| compound | symmetry | system | method | cutoff frequency for 50% of the phonon heat transport [cm^-1] | cutoff frequency for 90% of the phonon heat transport [cm^-1] |
|---|---|---|---|---|---|
| KLaPdO3 | C2/m, monoclinic | 300 K | r²SCAN | 51 | 188 |
| Na2WTe4O12 | C2/c, monoclinic | 300 K | r²SCAN | 37 | 267 |
| Ba2AlTaO6 | R-3m, rhombohedral | 300 K | r²SCAN | 58 | 215 |
| Sr3Ni2O6 | R-3c, rhombohedral | 300 K | r2SCAN+U | 61 | 167 |
| IrAsSe | Pca21, orthorhombic | 600 K | r²SCAN | 73 | 144 |
| VO(SeO3) | P21/c, monoclinic | 300 K | r2SCAN+U | 71 | 322 |
| Pb2As2O5 | P21/c | at 300 K | r²SCAN | 25 | 75 |
| rhombohedral CrI3 | - | 300 K | r2SCAN+U+rVV10 | 33 | 85 |
| In7GeIrO8 | F-43m, cubic | 300 K | r²SCAN | 44 | 110 |
| Sr2ScAlO5 | Ima2, orthorhombic | 600 K | r²SCAN | 93 | 492 |
| CsAuS | Cmcm, orthorhombic | 300 K | r2SCAN+rVV10 | 27 | 63 |
| Sr3SF3 | R-3, rhombohedral | 300 K | r²SCAN | 49 | 107 |
| InTe | P-6m2, hexagonal | 600 K | r2SCAN+rVV10 | 31 | 58 |
| Ba3As2P | P-62m, hexagonal | 300 K | r2SCAN+rVV10 | 39 | 83 |
| K2PdH4 | I4/mmm, tetragonal | 300 K | r²SCAN | 52 | 105 |
| Cs3Na2SnP3 | Cmce, orthorhombic | 300 K | r2SCAN+rVV10 | 27 | 96 |